According to HSE06, interstitial Ta in zinc-blende GaAs in F-43m (charge +1, spin 1, about C3v symmetry, nucleus: Ta with 4 Ga at 2.52 to 2.70 Å and 6 As at 2.83 to 2.89 Å, part of the defect and with the most spin) has a net spin within the atom's Voronoi cell of 1.256 electrons, a PAW-sphere s spin population of the atom of 0.167 electrons and an atomic d spin population ρd (PAW sphere) of 1.003 electrons.